Calculated properties

r²SCAN+SOC gives Vac_Te× (next to 1 Ag and 3 Ni) in Ni5AgTe8 (I-4m2, tetragonal) (28-atom supercell, referenced to the pure elements) (remark: doubtful: it includes the strain energy of another functional's geometry) a formation energy of 0.72 eV.